{"compound": "B-doped wurtzite AlN with B on 25% of cation sites", "system": "0 GPa, one Al36B12N48 quasirandom supercell, spatially uniform +P to −P switching through P6_3/mmc", "method": "GGA-PBEsol", "remark": "the same calculation in r2SCAN+rVV10 missed its lab check; real films switch at far lower fields", "intrinsic coercive field for forward switching, from the steepest slope of the energy path [MV/cm]": 28.8, "intrinsic coercive field from the maximum slope of the switching path, backward [MV/cm]": 31.5}
{"compound": "Lu-doped wurtzite GaN with Lu on 8.33% of cation sites", "system": "Ga44Lu4N48 SQS (one configuration), (0001) film strained biaxially by +3%, homogeneous +P to -P or reverse switching through the layered hexagonal structure", "method": "LDA", "remark": "the same calculation in r2SCAN+rVV10 missed its lab check; real films switch at far lower fields", "intrinsic coercive field for forward switching, from the steepest slope of the energy path [MV/cm]": 30.6, "intrinsic coercive field from the maximum slope of the switching path, backward [MV/cm]": 30.6}
{"compound": "Pca2₁ HfO2", "system": "(111) film, ε_biax = -1%, homogeneous ferroelectric switching, layer-swapping path (polar to spacer, spacer to polar)", "method": "LDA", "remark": "the same calculation in r2SCAN+rVV10 missed its lab check; another path to the same state is lower; real films switch at far lower fields", "intrinsic coercive field for forward switching, from the steepest slope of the energy path [MV/cm]": 16.9, "intrinsic coercive field from the maximum slope of the switching path, backward [MV/cm]": 17.3}
{"compound": "Pca2₁ ZrO2", "system": "biaxial strain -1% in the (001) film plane, domain-wall-free polarization switching through the t-phase", "method": "r²SCAN", "remark": "the same calculation in r2SCAN+rVV10 missed its lab check; real films switch at far lower fields", "intrinsic coercive field for forward switching, from the steepest slope of the energy path [MV/cm]": 11.3, "intrinsic coercive field from the maximum slope of the switching path, backward [MV/cm]": 10.9}